Calculated properties

Cu2CdSiS2Te2 (No. 5) was studied in PBEsol, where its V/N equals 22.6 Å³ per atom.

Within r2SCAN, LaHgGa2Al4 (No. 123) is found to have a K_0 of 76 GPa.

Within PBEsol, Zr5PtFe4 (No. 123) (spins alternating (110) planes) is found to have an average DOS within approximately ±0.4 eV of the Fermi level of 0.756 states/eV per atom, a maximum site-projected spin moment of 0.000 μ_B and a total energy with respect to the ferromagnetically initialised solution of -4.52 meV per Fe atom.

Within HSE06, ordered Hf0.5Zr0.5Ag4 (No. 12) (+1.2% uniaxial strain along [100]) is found to have a V/N of 18.4 Å³ per atom.

Ti5TaRu6 (Cmmm) (-3% biaxial strain in the (100) plane, other dimensions held) was studied in r2SCAN, where its calculated band gap equals 0.00 eV.

Fe4CoSe8 (No. 12) was studied in HSE06, where its average DOS within approximately ±0.4 eV of the Fermi level equals 0.271 states/eV per atom, its spin polarization P close to the Fermi level equals 96.01 % and its maximum site-projected spin moment equals 3.490 μ_B.

NaCoCl3 (No. 36) was studied in PBEsol, where its magnetization M equals 0.60 μB per atom.

Within PET-OMat-S (machine-learned potential), WMoRuCo5 (No. 1) is found to have a V/N of 12.0 Å³ per atom.